Computed values

1. orthorhombic MoNiRh (Imm2, no. 44): r²SCAN spectral reflectance R(λ) at 450 nm 65 %, spectral reflectance R(λ) at 550 nm 64 %, spectral reflectance R(λ) at 633 nm 65 %, spectral reflectance R(λ) at 650 nm 66 %
2. EuGdMg2 (P4/mmm): r²SCAN spectral reflectance R(λ) at 450 nm 45 %, spectral reflectance R(λ) at 550 nm 46 %, spectral reflectance R(λ) at 633 nm 48 %, spectral reflectance R(λ) at 650 nm 48 %
3. tetragonal In2Ga2Sn (P4/mbm, no. 127): r²SCAN spectral reflectance R(λ) at 450 nm 88 %, spectral reflectance R(λ) at 550 nm 87 %, spectral reflectance R(λ) at 633 nm 86 %, spectral reflectance R(λ) at 650 nm 86 %
4. face-centered cubic cobalt: r²SCAN spectral reflectance R(λ) at 450 nm 52 %, spectral reflectance R(λ) at 550 nm 66 %, spectral reflectance R(λ) at 633 nm 62 %, spectral reflectance R(λ) at 650 nm 63 %
5. rhombohedral NpCo2 (R3m, no. 160): r²SCAN spectral reflectance R(λ) at 450 nm 57 %, spectral reflectance R(λ) at 550 nm 58 %, spectral reflectance R(λ) at 633 nm 59 %, spectral reflectance R(λ) at 650 nm 60 %
6. rhombohedral Pd2Te3 (R-3c, no. 167): r2SCAN+rVV10 spectral reflectance R(λ) at 450 nm 65 %, spectral reflectance R(λ) at 550 nm 63 %, spectral reflectance R(λ) at 633 nm 59 %, spectral reflectance R(λ) at 650 nm 58 %
7. orthorhombic Ta5Ga2Sn (Fmmm, no. 69): r²SCAN spectral reflectance R(λ) at 450 nm 49 %, spectral reflectance R(λ) at 550 nm 51 %, spectral reflectance R(λ) at 633 nm 52 %, spectral reflectance R(λ) at 650 nm 52 %
8. rhombohedral Ca2Ag2Zn15 (R-3m, no. 166): r²SCAN spectral reflectance R(λ) at 450 nm 69 %, spectral reflectance R(λ) at 550 nm 67 %, spectral reflectance R(λ) at 633 nm 68 %, spectral reflectance R(λ) at 650 nm 69 %
9. tetragonal PdTeI (P42/mmc, no. 131): r2SCAN+rVV10 spectral reflectance R(λ) at 450 nm 50 %, spectral reflectance R(λ) at 550 nm 51 %, spectral reflectance R(λ) at 633 nm 56 %, spectral reflectance R(λ) at 650 nm 57 %
10. La5CoAl2 (Pbam): r²SCAN spectral reflectance R(λ) at 450 nm 60 %, spectral reflectance R(λ) at 550 nm 58 %, spectral reflectance R(λ) at 633 nm 56 %, spectral reflectance R(λ) at 650 nm 57 %
11. Ho5Ni2Sb (I4/mcm): r²SCAN spectral reflectance R(λ) at 450 nm 44 %, spectral reflectance R(λ) at 550 nm 52 %, spectral reflectance R(λ) at 633 nm 54 %, spectral reflectance R(λ) at 650 nm 53 %
12. orthorhombic ZrMoSi (Pnma, no. 62): r²SCAN spectral reflectance R(λ) at 450 nm 50 %, spectral reflectance R(λ) at 550 nm 54 %, spectral reflectance R(λ) at 633 nm 53 %, spectral reflectance R(λ) at 650 nm 53 %
13. monoclinic CuAu2Sn4 (C2/m, no. 12): r²SCAN spectral reflectance R(λ) at 450 nm 72 %, spectral reflectance R(λ) at 550 nm 77 %, spectral reflectance R(λ) at 633 nm 79 %, spectral reflectance R(λ) at 650 nm 78 %
14. orthorhombic Mg5ZnGa6 (Immm, no. 71): r²SCAN spectral reflectance R(λ) at 450 nm 79 %, spectral reflectance R(λ) at 550 nm 79 %, spectral reflectance R(λ) at 633 nm 78 %, spectral reflectance R(λ) at 650 nm 77 %
15. Sc3ZrRu (C2/m): r²SCAN spectral reflectance R(λ) at 450 nm 49 %, spectral reflectance R(λ) at 550 nm 52 %, spectral reflectance R(λ) at 633 nm 54 %, spectral reflectance R(λ) at 650 nm 54 %
16. hexagonal MoFeP2 (P63/mmc, no. 194): r²SCAN spectral reflectance R(λ) at 450 nm 48 %, spectral reflectance R(λ) at 550 nm 43 %, spectral reflectance R(λ) at 633 nm 46 %, spectral reflectance R(λ) at 650 nm 46 %